First-principles data

compound; space group; system; functional; remark; result
YbNi2Ge2 (ytterbium nickel germanide); No. 139; (101)-oriented surface, outermost layer a half-occupied layer of Yb, subsurface Ni; r2SCAN; -; surface energy γ 1.46 J/m^2
C6H3B3F9K3; P-1; (010) surface, ending in F over KHF, from the bulk band edges; r²SCAN+rVV10; -; valence band maximum below the vacuum level 6.46 eV
alumotantite (TaAlO4); -; O(i); r²SCAN with HSE06 band edges; -; "transition level ε(+1/+2) measured from the VBM 0.76 eV; transition level ε(+1/+2) measured down from the CBM 4.20 eV; transition level ε(0/+1) measured from the VBM 1.22 eV; transition level ε(0/+1) measured down from the CBM 3.73 eV; transition level ε(-2/0) measured from the VBM 3.15 eV; transition level ε(-2/0) measured down from the CBM 1.81 eV"
Cu2Mg7O9 (copper magnesium oxide); No. 2; (12-2)-oriented surface, outermost layer Cu2Mg7O9, subsurface Cu2Mg7O9; r2SCAN; -; surface energy γ 1.12 J/m^2
Y2TiVO6; P21/c; (111) surface, ending in 3 O over O, from the bulk band edges; HSE06; -; valence band maximum below the vacuum level 4.38 eV
Sr3MgPtO6 (strontium magnesium platinum oxide); No. 167; (01-12)-oriented surface, outermost layer a half-occupied layer of SrMg, subsurface O, from the bulk band edges; r2SCAN; -; valence band maximum below the vacuum level 2.62 eV
Ruddlesden-Popper Ti2Ca3O7; -; H(i); r²SCAN with HSE06 band edges; -; "transition level ε(-1/+1) measured from the VBM 3.76 eV; transition level ε(-1/+1) measured down from the CBM 0.30 eV"
RbAuBr4; P21/c; O on Br's site, site 4e at 0.46 0.7 0.33; HSE06; -; "transition level ε(0/+1) measured from the VBM 1.42 eV; transition level ε(0/+1) measured down from the CBM 1.02 eV; transition level ε(-1/0) measured from the VBM 1.95 eV; transition level ε(-1/0) measured down from the CBM 0.48 eV"
CaFe2P2 (calcium iron phosphide); No. 139; (103)-oriented surface, outermost layer Fe, subsurface P; r2SCAN; -; surface energy γ 0.90 J/m^2
SrNi4Sn2; I4/mcm; dilute Al solute; r2SCAN; it replaces Sn; "solution energy at the solubility limit 0.98 eV; ΔV -6.5 Å³ per solute atom"
cubic antiperovskite BiSr3N; -; (210)-oriented surface, outermost layer a half-occupied layer of SrBi, subsurface Sr2N; r²SCAN+rVV10; -; "outward relaxation of surface Sr atoms relative to the slab center -0.29 Å; outward relaxation of surface Bi atoms relative to the slab center -0.22 Å"
anatase TiO2; I41/amd; Mg on Ti's site next to a vacancy of O; HSE06; "Mg_Ti–v_O(+2) is lower with its parts further apart; the host may rearrange around Mg_Ti–v_O(+2)"; "transition level ε(0/+2) measured from the VBM 1.03 eV; transition level ε(0/+2) measured down from the CBM 2.62 eV"
ZrGeTe; No. 129; neutral V(Te), tellurium-rich environment; r2SCAN; -; defect formation energy 3.23 eV
Ag2SnSeS2; Cmc21; N on S's site; r²SCAN+rVV10 with HSE06 band edges; -; "transition level ε(0/+1) measured from the VBM 0.15 eV; transition level ε(0/+1) measured down from the CBM 0.89 eV; transition level ε(-1/0) measured from the VBM 0.76 eV; transition level ε(-1/0) measured down from the CBM 0.29 eV"
zinc-blende ZnS; F-43m; interstitial H next to interstitial H; HSE06; shallow levels aren't counted; "highest stable charge state 2 e; minimum stable charge 0 e"
BaGa2Sb2 (barium gallium antimonide); No. 62; (201)-oriented surface, outermost layer Sb, subsurface Ba and Ga; r²SCAN+rVV10; -; surface energy γ 0.73 J/m^2